Computed values

Crystal & Space group & Case & Method & Result \\
\hline
monoclinic ZnSiS$_3$ & Cc & - & GGA-PBEsol & unit-cell parameter a 6.188 angstrom; b 11.11 angstrom; c lattice constant 6.053 angstrom; mass per unit volume 3.104 g/cc; average nearest-neighbor distance 2.138 angstrom; interaxial angle β in the conventional cell 102.8 ° \\
trigonal InAl$_2$Sb$_2$As & P3m1 & point defect Sn$_{\mathrm{Sb}}$ (next to 4 Al), site fraction 1/8 & GGA-PBEsol & unit-cell parameter a 4.331 angstrom; c lattice constant 10.69 angstrom; ⟨d⟩ from the doped site to its 4 NNs 2.656 angstrom; atomic volume change ΔΩ/Ω$_0$ 0.125 % \\